Calculated properties

We ran rev-vdW-DF2//r²SCAN+rVV10 on the reaction [C2H6N]* + WF6 → F* + [C2H6N]WF5 at a full inhibitor layer of bis(dimethylamino)dimethylsilane (bound by SiMe2(NMe2)2 → SiC4H12N* + C2H6N*; 1.3 per nm²) on bare tungsten(110) (1.48 nm² cell) (remark: not checked against measurements; other bonds change too) and found that its reaction energy (from the separated reactants to the adsorbed products) is -0.57 eV and its reaction energy (from the separated reactants to the separated products) is 0.39 eV. When the reaction O-H* + Hf(NMe2)4 → O-Hf(NMe2)3* + HNMe2 (with further changes of bonds; Hf(NMe2)4 = tetrakis(dimethylamido)hafnium) on GaN(0001), with OH on three in four of the top Ga atoms and H2O on the rest (1.05 nm² cell) is calculated with rev-vdW-DF2//r²SCAN+rVV10 (remark: not checked against measurements; other bonds change too; the gaseous product is hardly bound there; the polar slab has an unscreened field; the slab has a lower form), the reaction energy (from the separated reactants to the adsorbed products) is -2.05 eV. When the reaction O-H* + HfCl4 → O-HfCl3* + HCl at a full inhibitor layer of p-toluidine (bound by toluidine + OH* → C7H8N* + H2O; 4.2 per nm²) on amorphous HfO2 with 6.7 OH per nm² (1.19 nm² cell) is calculated with rev-vdW-DF2//r²SCAN+rVV10 (remark: not checked against measurements; one patch of a glass that a learned potential made; other bonds change too), the reaction energy (from the separated reactants to the adsorbed products) is 0.58 eV and the reaction energy (from the separated reactants to the separated products) is 0.95 eV. We ran optB88-vdW//r²SCAN+rVV10 on the reaction CoCp(CO)2 → Co(CO)2* + C5H5* (CoCp(CO)2 = dicarbonyl(cyclopentadienyl)cobalt) at a full inhibitor layer of (dimethylamino)trimethylsilane (bound by SiMe3(NMe2) → SiC5H14N* + ½ H2; 2.0 per nm²), less one molecule per cell, on bare cobalt(0001) (1.47 nm² cell) (remark: not checked against measurements; other bonds change too) and found that its reaction energy (from the separated reactants to the adsorbed products) is -2.38 eV.